Simulation summary

intermetallic Cr₂Mn in Cmcm, biaxial ε∥ = +1.6%, (010) plane by CHGNet 0.3.0 (machine-learned potential) → average volume per atom 11.5 Å³ per atom
intermetallic FeCo₅ in P-62m by MEAM (force field) → average volume per atom 11.2 Å³ per atom